DFT results

We ran r2SCAN+rVV10 on rutile TiO2 ((101) film at +0.5% biaxial strain, space group P1) (remark: not checked against measurements; its symmetry isn't settled) and found that its strain energy E_strain relative to the zero-stress cell is 2.0 meV per formula unit and its average in-plane stress (tensile positive) is 1.9 GPa.